DFT (r2SCAN) run on alpha-quartz SiO2 (P3221), B on Si's site next to N on O's site, charge +1, C1 symmetry, local vibrational mode: the 3rd highest of 3, shared by the defect's N and B, in a phonon gap (remark: its lab check passed, but had no case like this) finished: mode frequency (harmonic) = 994 cm^-1, mode wavenumber in the harmonic approximation (defect B as B-10 rather than B-11) = 1008 cm^-1, harmonic LVM frequency (defect nitrogen as ¹⁵N instead of ¹⁴N) = 981 cm^-1
HSE06 at r2SCAN's lattice run on baddeleyite-type HfO2, Si-C pair (Si_Hf–C_O), charge +4, at a 3-fold site of O, C1 symmetry, local vibrational mode: the highest of 3, mainly a stretch of O-C (remark: its lab check passed, but had no case like this) finished: mode frequency (harmonic) = 1574 cm^-1
r2SCAN+rVV10 run on (0001)-oriented α-Al2O3 with a hydroxylated surface (15.3 bridging OH sites/nm²), band of the O-H stretch of OH bonded to two Al (the higher in wavenumber of 2 such; 3 modes per cell) at the reacting site before the step O-H* + MoF6 → O-MoF5* + HF, cell area 1.4 nm² (remark: such values missed their lab check in r2SCAN+rVV10) finished: harmonic freq. (intensity-weighted avg.) = 3865 cm^-1, anharmonic wavenumber estimated from a Morse potential = 3678 cm^-1, harmonic vibrational frequency upon H-to-D isotopic substitution = 2813 cm^-1
DFT (r2SCAN) run on Si-I, Sn-N pair (Sn_Si–N_Si), charge -1, Cs but nearly C3v symmetry, local vibrational mode: the 2nd highest of 2 finished: mode frequency (harmonic) = 656 cm^-1, harmonic vibrational frequency (64-site supercell, single k-point) = 627 cm^-1, harmonic LVM frequency (defect nitrogen as ¹⁵N instead of ¹⁴N) = 639 cm^-1, harmonic frequency with one ²⁸Si atom 1.84 Å from the defect's N replaced by ³⁰Si = 654 cm^-1
rev-vdW-DF2 run on β-Si3N4(0001) covered with NH2 (6.0 nm⁻²) and NH (6.0 nm⁻²), band of the antisymmetric N-H stretch of hydrogen-bonded NH2 bonded to Si (one mode per cell) at the reacting site after the step N-H* + HfCp(NMe2)3 → N-Hf(C5H5)(NMe2)2* + HNMe2, cell area 1.5 nm² (remark: such values missed their lab check in r2SCAN+rVV10; the product may have lower forms) finished: harmonic normal-mode frequency = 3451 cm^-1